Computed values

- lithium aluminum oxide LiAlO2 (P41212, tetragonal), (001)-oriented surface, thickness t = 9.4 Å: PBE VBM depth below vacuum 6.40 eV